hybrid DFT (HSE06) run on orthorhombic MoBiO4 in Pnc2 finished: N(E) within ~0.4 eV of E_F = 0.013 states/eV per atom, largest single-site spin moment (m_max) = 0.555 μ_B
DFT (r2SCAN) run on tetragonal CoPt2Ni(1 0 0) surface in I4/mmm, 7.5 Å film finished: average nearest-neighbor distance ⟨d_NN⟩ = 2.579 Å, slab thickness between the outermost nuclei = 5.718 Å, min. internuclear distance = 2.568 Å
MS1 run on SrAuP in P-6m2, (11-20) surface, 4.3 Å film finished: electron affinity (EA) = 2.6 eV
PBEsol+DMFT run on cubic TiVRuSn(1 1 0) surface in F-43m, 6.7 Å film finished: largest long-lived d-shell local moment in the paramagnetic state = 2.851 μ_B, largest instantaneous d-shell magnetic moment = 3.167 μ_B
DFT-PBEsol run on orthorhombic Y2PdAuAl4(0 1 0) surface in Amm2, 8.7 Å film finished: N(E) within ~0.2 eV of E_F = 0.530 states/eV per atom
DFT-PBEsol run on Zr3Ga3Al, (100) slab, about 10 Å thick (on the ordered crystal's own axes), with Cd for the outermost Al finished: N(E) within ~0.2 eV of E_F = 0.656 states/eV per atom
hybrid DFT (HSE06) run on CaMg2Rh in Cmcm finished: N(E) within ~0.4 eV of E_F = 0.387 states/eV per atom
DFT-PBEsol run on ScRh3 in Pm-3m, (111) surface, 9.0 Å film finished: N(E) within ~0.2 eV of E_F = 0.952 states/eV per atom